First-principles data

Formula  Symmetry  Method  Result
Zr$_{3}$MnK$_{2}$S$_{8}$  #160  r²SCAN+rVV10 shifted to the HSE06 gap  ordinary index n$_{o}$ at 589 nm (E ⊥ c) 2.86; n$_{c}$(589 nm) 2.29
AgRbSe$_{4}$  #19  r²SCAN+rVV10  incompressibility 20 GPa
Sn$_{2}$InRh$_{2}$  #59  DFT-r2SCAN  bare Drude plasma energy 4.23 eV; lowest principal unscreened plasma frequency 3.37 eV; lowest plasmon excitation energy 13.52 eV; solar absorptance of an opaque sample 43 %; luminous transmittance of a 10 nm thick film 26 %; hyperbolic bandwidth 0.00 eV
LiNa$_{2}$I$_{2}$Br  #36  r²SCAN+rVV10  VB1–VB2 splitting 0.00 eV
MgFeGe  P4/nmm  DFT-r2SCAN  bare Drude plasma energy 4.71 eV; lowest principal unscreened plasma frequency 3.88 eV; lowest plasmon excitation energy 16.51 eV; plasmonic FOM (−Re ε/Im ε) at 633 nm 0.06; solar absorptance of an opaque sample 47 %; luminous transmittance of a 10 nm thick film 37 %
Nb$_{2}$Li$_{8}$O$_{9}$  #2  DFT-r2SCAN  effective mass of holes at 4° to the ac-plane normal 4.7 m_e; hole effective mass at 4 degrees from the crystallographic a direction 8.0 m_e; m$_{h}$* (⊥ ab plane) 31 m_e
ReNb  #221  DFT-r2SCAN  Nb–Re nearest-neighbor distance 2.76 Å
Ag$_{9}$Pd$_{4}$La$_{11}$  #65  DFT-r2SCAN  product of resistivity and electron mean free path along the least favourable axis 33.7 ×10⁻¹⁶ Ω m²